HISS predicts that oxygen vacancy with incorporated hydrogen near the interface between amorphous Al$_2$O$_3$ and the amorphous InGa$_3$Zn$_2$O$_8$ beneath it (4.9 Å into the a-InGa$_3$Zn$_2$O$_8$ from interface 1) (remark: one site in one model; the glass itself may hold the carrier; the passivant doesn't stay bonded at the defect; includes a wider rearrangement of the stack; its depth differs with its charge; the same calculation in HSE06 missed its lab check) has a thermodynamic charge-state transition energy (+3/+1) measured from the valence band top of amorphous InGa$_3$Zn$_2$O$_8$ of 3.21 eV.
TASK gives O vacancy near the amorphous HfO$_2$/amorphous InGa$_3$Zn$_2$O$_8$ interface (site in the amorphous InGa$_3$Zn$_2$O$_8$ film, 4.0 Å off interface 2, bonds to 1 gallium and 3 indium) (remark: one site in one model; a metastable level in HSE06; the glass itself may hold the carrier; the defect moves or rebonds away from this site; includes a wider rearrangement of the stack; not converged with the cell's size; a lower structure may be missing; the same calculation in HSE06 missed its lab check) a thermodynamic charge-state transition energy (+2/+1) measured from the valence band top of amorphous InGa$_3$Zn$_2$O$_8$ of 2.10 eV.